Calculated properties

* Al$_{3}$AsSb$_{2}$ [Imm2, orthorhombic]: LDA (remark: doubtful) total (electronic + ionic) dielectric constant 12.9
* gallium aluminum oxide (GaAl$_{3}$O$_{6}$) [R3, rhombohedral], Cd$_\text{Ga}$ defect, 1 out of 4: r2SCAN net magnetic moment of the simulation cell (spin only) 1 Bohr magnetons, max. atomic spin moment m$_{s}$ 0.115 Bohr magnetons
* W2MoGe2Si4 [Fmm2]: PET-OMAD-S (machine-learned potential) atomic volume 13.9 Å3/atom
* Ru3Rh4 [C2/m], (100) surface, 4.5 Å film: LDA (remark: doubtful: it includes the strain energy of another functional's geometry) surface energy 3.30 J m⁻²